First-principles data

1. Bi2Se3, sheet, +1% biaxial strain in its plane: DFT-PBE min. optical phonon freq. at Γ (imag. as negative) 36.71 cm^-1
2. NiPt5Ge3Si (space group Amm2): MACE-MPA-0 (machine-learned potential) min. optical phonon freq. at Γ (imag. as negative) 40.28 cm^-1
3. SiGe (space group Pmma), -1.6% uniaxial strain along [001]: GFN1-xTB (tight binding) min. optical phonon freq. at Γ (imag. as negative) 82.00 cm^-1
4. L10 FeNi, +2% uniaxial strain along [001]: MACE-MPA-0 (machine-learned potential) min. optical phonon freq. at Γ (imag. as negative) 160.9 cm^-1
5. SrBaNI (space group R3m): DFT-PBE min. optical phonon freq. at Γ (imag. as negative) 54.61 cm^-1
6. AlCuCo (space group P3m1): DFT-PBEsol min. optical phonon freq. at Γ (imag. as negative) 113.3 cm^-1
7. α-Tl, +0.5% biaxial strain in the (0001) plane: DFT-PBE (remark: doubtful: the k-mesh, or the interpolation on it, may be too coarse) min. optical phonon freq. at Γ (imag. as negative) 30.86 cm^-1
8. Zr2HfBa3O9 (space group P4/mmm): SevenNet-0+D3(BJ) (machine-learned potential) min. optical phonon freq. at Γ (imag. as negative) 64.97 cm^-1
9. IrTiSi2 (space group P4/mmm): MACE-MPA-0 (machine-learned potential) (remark: doubtful: it relaxed to a cell whose proportions differ from the given one's by over 8%) min. optical phonon freq. at Γ (imag. as negative) 115.2 cm^-1
10. Suzuki-type Li6MgCl8 (space group Fm-3m): PET-MAD-S 1.6 (machine-learned potential) min. optical phonon freq. at Γ (imag. as negative) 111.5 cm^-1
11. NbTaN2 (space group P-6m2), +3% biaxial strain in the (11-20) plane: DFT-PBE min. optical phonon freq. at Γ (imag. as negative) 129.2 cm^-1
12. NbSe2, sheet, +1.2% biaxial strain in its plane: DFT-PBE min. optical phonon freq. at Γ (imag. as negative) 121.6 cm^-1